{"compound": "SiW (001)", "space_group": "P4/mmm", "system": "slab: large", "method": "RPBE", "adsorption energy of C by RPBE [eV]": 1.65, "adsorption energy of O by RPBE [eV]": -0.27, "adsorption energy of C less that of O by RPBE [eV]": 1.92}
{"compound": "AlPt4Zn3 (104)", "space_group": "P4/mmm", "system": "slab: large", "method": "RPBE", "adsorption energy of C by RPBE [eV]": 3.34, "adsorption energy of O by RPBE [eV]": -0.28, "adsorption energy of C less that of O by RPBE [eV]": 3.62}
{"compound": "Be2NiPt (110)", "space_group": "Fm-3m", "method": "RPBE", "adsorption energy of C by RPBE [eV]": 2.34, "adsorption energy of O by RPBE [eV]": -1.10, "adsorption energy of C less that of O by RPBE [eV]": 3.44}
{"compound": "B2C2Mg (100)", "space_group": "Pnnm", "method": "RPBE", "adsorption energy of C by RPBE [eV]": 3.99}
{"compound": "Au4BPt5 (001)", "space_group": "Cmcm", "system": "slab: large", "method": "RPBE", "adsorption energy of C by RPBE [eV]": 4.09, "adsorption energy of CH3 by RPBE [eV]": 0.97, "adsorption energy of C less that of CH3 by RPBE [eV]": 3.13}
{"compound": "BPd6Y2 (111)", "space_group": "Fm-3m", "system": "slab: large", "method": "RPBE", "adsorption energy of C by RPBE [eV]": 3.75, "adsorption energy of CH3 by RPBE [eV]": 1.08, "adsorption energy of C less that of CH3 by RPBE [eV]": 2.67}
{"compound": "C2In2Mo2Sc (0001)", "space_group": "P63/mmc", "method": "RPBE", "adsorption energy of C by RPBE [eV]": 4.11, "adsorption energy of O by RPBE [eV]": 0.26, "adsorption energy of C less that of O by RPBE [eV]": 3.85}
{"compound": "GaMo3Si5 (001)", "space_group": "I4mm", "system": "slab: large", "method": "RPBE", "adsorption energy of C by RPBE [eV]": 1.83, "adsorption energy of O by RPBE [eV]": -0.13, "adsorption energy of C less that of O by RPBE [eV]": 1.96}
{"compound": "NiSbZn (001)", "space_group": "P4/nmm", "method": "RPBE", "adsorption energy of C by RPBE [eV]": 3.85, "adsorption energy of CH3 by RPBE [eV]": 0.96, "adsorption energy of C less that of CH3 by RPBE [eV]": 2.89}
{"compound": "BCoFe (112)", "space_group": "P4/mbm", "system": "slab: large", "method": "RPBE", "adsorption energy of C by RPBE [eV]": 1.92}
{"compound": "Co2GaB2", "space_group": "Immm", "system": "(010) surface, slab: large", "method": "RPBE", "adsorption energy of C by RPBE [eV]": 3.04, "adsorption energy of O by RPBE [eV]": 0.40, "adsorption energy of C less that of O by RPBE [eV]": 2.65}
{"compound": "C40Si39Ti (010)", "space_group": "Pm", "method": "RPBE", "adsorption energy of C by RPBE [eV]": 2.44}
{"compound": "Co2FeGaGeMnNi2 (100)", "space_group": "P-4m2", "system": "slab: large", "method": "RPBE", "adsorption energy of C by RPBE [eV]": 1.90, "adsorption energy of O by RPBE [eV]": -0.14, "adsorption energy of C less that of O by RPBE [eV]": 2.05}
{"compound": "AgAuPt4 (0001)", "space_group": "P3m1", "method": "RPBE", "adsorption energy of C by RPBE [eV]": 3.57, "adsorption energy of CH3 by RPBE [eV]": 0.69, "adsorption energy of C less that of CH3 by RPBE [eV]": 2.87}
{"compound": "AcBeGe", "space_group": "P63/mmc", "system": "(10-12) surface", "method": "RPBE", "adsorption energy of C by RPBE [eV]": 2.43}
{"compound": "CoTe2 (0001)", "space_group": "P-3m1", "method": "RPBE", "adsorption energy of C by RPBE [eV]": 4.30, "adsorption energy of CH3 by RPBE [eV]": 1.20, "adsorption energy of C less that of CH3 by RPBE [eV]": 3.10}
{"compound": "W6Al4Ge3Si4", "space_group": "I4/mmm", "system": "(001) surface, slab: large", "method": "RPBE", "adsorption energy of C by RPBE [eV]": 1.40, "adsorption energy of O by RPBE [eV]": -1.31, "adsorption energy of C less that of O by RPBE [eV]": 2.72}
{"compound": "N2SrTi (001)", "space_group": "P4/nmm", "method": "RPBE", "adsorption energy of C by RPBE [eV]": 3.11}
{"compound": "Bi17CaMg18Na17Rh (001)", "space_group": "Cm", "method": "RPBE", "remark": "relaxed again to a volume 8% larger than its try's", "adsorption energy of C by RPBE [eV]": 2.58}
{"compound": "As6Ca6Cu5Ir (11-22)", "space_group": "P-62m", "method": "RPBE", "adsorption energy of C by RPBE [eV]": 2.14}
{"compound": "Ni3Pd2Ga10", "space_group": "R-3m", "system": "(0001) surface", "method": "RPBE", "adsorption energy of C by RPBE [eV]": 3.72, "adsorption energy of CH3 by RPBE [eV]": 0.68, "adsorption energy of C less that of CH3 by RPBE [eV]": 3.03}
{"compound": "BaIn4LaNi4 (100)", "space_group": "P2/m", "method": "RPBE", "remark": "relaxed again to a volume 10% larger than its try's", "adsorption energy of C by RPBE [eV]": 2.53, "adsorption energy of O by RPBE [eV]": -0.16, "adsorption energy of C less that of O by RPBE [eV]": 2.69}
{"compound": "Ga2LaNiRh (112)", "space_group": "P4/nmm", "method": "RPBE", "adsorption energy of C by RPBE [eV]": 2.51}
{"compound": "CuCo4Pd2Te12", "space_group": "P-31m", "system": "(0001) surface", "method": "RPBE", "adsorption energy of C by RPBE [eV]": 4.45, "adsorption energy of CH3 by RPBE [eV]": 1.37, "adsorption energy of C less that of CH3 by RPBE [eV]": 3.09}
{"compound": "Ir18Mo16Ru19Zn27 (100)", "space_group": "Amm2", "method": "RPBE", "adsorption energy of C by RPBE [eV]": 2.82}
{"compound": "MnP-type GePd (011)", "space_group": "Pnma", "method": "RPBE", "adsorption energy of C by RPBE [eV]": 3.99, "adsorption energy of CH3 by RPBE [eV]": 0.47, "adsorption energy of C less that of CH3 by RPBE [eV]": 3.51}
{"compound": "GeNi2Sn (001)", "space_group": "Pmmn", "system": "slab: large", "method": "RPBE", "adsorption energy of C by RPBE [eV]": 3.56}
{"compound": "In6IrLi9MgPd7", "space_group": "P2", "method": "RPBE", "remark": "+2.57 eV and +2.38 eV on other faces", "adsorption energy of C by RPBE [eV]": 2.30}
{"compound": "MnCoNiGe", "space_group": "P4/nmm", "system": "(112) surface, slab: large", "method": "RPBE", "adsorption energy of C by RPBE [eV]": 1.57, "adsorption energy of O by RPBE [eV]": -0.37, "adsorption energy of C less that of O by RPBE [eV]": 1.94}
{"compound": "Mo2GaB2", "space_group": "P4/mbm", "system": "(201) surface, slab: large", "method": "RPBE", "adsorption energy of C by RPBE [eV]": 2.05, "adsorption energy of O by RPBE [eV]": -0.98, "adsorption energy of C less that of O by RPBE [eV]": 3.03}
{"compound": "Ni3Pt2Ga10", "space_group": "I4/mmm", "system": "(103) surface", "method": "RPBE", "adsorption energy of C by RPBE [eV]": 3.46, "adsorption energy of CH3 by RPBE [eV]": 0.42, "adsorption energy of C less that of CH3 by RPBE [eV]": 3.04}
{"compound": "IrSn2Si", "space_group": "P21/c", "system": "(100) surface, slab: large", "method": "RPBE", "adsorption energy of C by RPBE [eV]": 4.11, "adsorption energy of CH3 by RPBE [eV]": 0.84, "adsorption energy of C less that of CH3 by RPBE [eV]": 3.27}